Calculated properties

| Crystal | Symmetry | System | Functional | Remark | Result |
|---|---|---|---|---|---|
| ordered Mg₀.₇₅Hg₀.₂₅S₀.₇₅Se₀.₂₅ | Amm2 | - | v2-sregTM | - | calculated band gap E_g 1.8 eV |
| ordered Rb₀.₅K₀.₅Co₂Te₂ | C2/m | spins alternating (110) planes | r2SCAN meta-GGA | - | net magnetic moment μ 0.0 μB/atom |
| TlSbF₆ | R3̄m | started as R-3m | HSE06 hybrid DFT | - | cell volume per atom 18 A^3/atom |
| SrCu₂Ga₂ | P4/nmm | - | BEEF-vdW | doubtful: it includes the strain energy of another functional's geometry | formation energy -0.3 eV atom⁻¹ |
| Sc₂SnSb | Cmcm | - | DFT-LDA | - | cell volume per atom 23 A^3/atom |
| TiNbN₂ | R3̄m | - | optPBE-vdW | - | cell volume per atom 10 A^3/atom |
| Hf2CrNi | P4/mmm | on the lattice of Hf2CrPt | r2SCAN+rVV10 | doubtful | net magnetic moment μ 0.4 μB/atom |
| KYNiCl₆ | P312 | - | DFT (PBEsol) | - | minimum optical phonon frequency ω_min at the Γ point (imaginary modes negative) 45.50 cm^-1 |
| C4H2N2S4 | P21/c | at 4.5 GPa | DFT-LDA | - | calculated band gap E_g 0.0 eV |
| ordered Sn₀.₇₅Ge₀.₂₅O₂ | Pmmm | +0.5% biaxial strain in the (010) plane | HSE06@PBE | - | calculated minimum direct energy gap 2.513 eV |
| Sc₂CuGeO₅ | P3m1 | - | r2SCAN+rVV10 | - | net magnetic moment μ 0.1 μB/atom |
| Ti₂Ni₃ | Cmcm | +3% uniaxial strain along [100] | MACE-MPA-0 (machine-learned potential) | - | cell volume per atom 13 A^3/atom |